DFT results

Crystal  Symmetry  System  Method  Remark  Enthalpy of formation [eV atom⁻¹]
C2 N2 Ti3 W1  R-3m  -  N12  -  -1.06
Cd1 Pb4 Te5  P-6m2  -  PET-MAD-S 1.6 (machine-learned potential)  -  -0.36
Ni8AuCuSn2  P3m1  -  LDA  doubtful: it includes the strain energy of another functional's geometry  -0.08
Sn4Pb2STe5  P3m1  -  PBEsol  -  -0.34
Ag1 Cl6 Co1 Cs2  P-3m1  -  PET-OMat-S (machine-learned potential)  -  -1.34
Au1 Cl1 I2 K4  P-1  -  PBEsol  -  -1.31
Au2 Mn1 Pt9  P4/mmm  -  LDA  -  -0.03
Lu1 Na1 Rh1 Sb1  P-43m  -  PBEsol  -  -0.43
Ag1 Au1 Sn4  Imma  -  LDA  doubtful: it includes the strain energy of another functional's geometry  -0.01
Ag1 Nb4 Ru5  C2/m  -  r²SCAN  -  -0.15
C3 Nb1 Ta1 V2  R3m  -  MACE-MPA-0 (machine-learned potential)  -  -0.49
Mo1 N4 Na2 Si1  I-4  -  HSE06  -  -0.63
C2F6S  P21/m  -  rev-vdW-DF2  -  -1.05
Au1 Sb1 Sn1  P-43m  -  PBEsol+D3(BJ)  doubtful: it includes the strain energy of another functional's geometry  -0.04
Hf2 S1 Se7 Sn2  P3m1  -  PET-OMat-S (machine-learned potential)  doubtful: it includes the strain energy of another functional's geometry  -0.86
Cu4 Ir1 Ta1  F-43m  -  SCAN+rVV10  -  -0.16
MnAg3  Pm-3m  -  SCAN+rVV10  not the ground state  0.06
double perovskite Sr₂CoNbO₆  Fm-3m  -  RPA@r2SCAN  -  -2.70
Al1 Pd5  Cmmm  -  HSE06  -  -0.56
C6 Hf2 Ti7  P1  -  PET-OMAD-S (machine-learned potential)  -  -0.80
Ir2 Nb1 O8 V1  Cmm2  -  SCAN  doubtful: it includes the strain energy of another functional's geometry  -1.91
C2H10N2S5  P21212  -  HSE06+D3(BJ)  doubtful: it includes the strain energy of another functional's geometry  -0.22
Al1 Au2 In1 S1 Se3  P1  -  PBEsol  -  -0.42
ScOs2Ge2  I4/mmm  -  PBEsol  -  -0.25
C2 Se2 Sn1 Ti3  P3m1  -  MS-PBEl  -  -0.63
In3 Rh2 Ru1  I4/mmm  I4/mmm order with 67% unlike pairs  r²SCAN  -  -0.36
Hf1 S8 Ta2 V1  P2/m  -  r2SCAN+D3(BJ)  -  -1.38
As4 In6 N1 P1  Pm  -  MS2  doubtful: it includes the strain energy of another functional's geometry  -0.10
AuRhS2  P2/c  -  r²SCAN  -  -0.47
Au3 Co1 Ni12  P4/mmm  -  r2SCAN+rVV10  -  0.09
Al5 As4 B2 Bi3  R3m  -  r²SCAN  -  0.04
Fe1 La1 O6 Pb1 Sn1  Pc  -  MS0  not the ground state; doubtful: it includes the strain energy of another functional's geometry  -2.06